Simulation summary

| Formula | Space group | Theory | Net magnetic moment [μB/atom] |
|---|---|---|---|
| pyrite-type PdSe2 | - | r2SCAN+rVV10 | 0.00 |
| Al7 H4 Li5 | R-3m | r2SCAN+rVV10 | 0.00 |
| B1 Ca2 N5 | R-3m | DFT (r2SCAN) | 0.00 |
| Ba4 Bi2 O1 | I4mm | hybrid DFT (HSE06) | 0.00 |
| tetragonal ThAs2 | - | DFT (r2SCAN) | 0.00 |
| Bi1 O4 P1 | I-42m | DFT (r2SCAN) | 0.00 |
| Ca1 Cd1 Tl4 | Cmmm | DFT (PBEsol) | 0.00 |
| Ba1 Pt1 | Pm-3m | DFT (r2SCAN) | 0.00 |
| Br3 Cl6 Ga1 | R32 | rev-vdW-DF2 | 0.00 |
| Ca1 Ga1 Sn1 | P-6m2 | DFT (r2SCAN) | 0.00 |
| Ba1 F2 | P-3m1 | r2SCAN+rVV10 | 0.00 |
| Al1 Ga1 Hf1 Si1 | I-4m2 | DFT (r2SCAN) | 0.00 |
| Bi1 Si1 Te4 Tl1 | I222 | DFT (r2SCAN) | 0.00 |
| Lu1 Na3 O5 Ti1 | C2/m | hybrid DFT (HSE06) | 0.00 |
| K2 Nb1 O6 V1 | Imm2 | DFT (r2SCAN) | 0.00 |
| Sb3 Ti1 Zr2 | R-3m | r2SCAN+rVV10 | 0.00 |
| RbBa2BiO | P4/mmm | r2SCAN+rVV10 | 0.00 |
| Y2PtC | P63/mmc | DFT (r2SCAN) | 0.00 |
| NaSnSbS3 | P3m1 | DFT (PBE) | 0.00 |
| TeO2 | Pbcn | r2SCAN+rVV10 | 0.00 |
| beta-SnS | Cmcm | r2SCAN+rVV10 | 0.00 |
| O4 Pd1 S1 | C2/c | DFT (r2SCAN) | 0.00 |
| Li2LaGeN2 | P21/m | r2SCAN+rVV10 | 0.00 |
| Ru1 S1 Se1 | P2_13 | r2SCAN+rVV10 | 0.00 |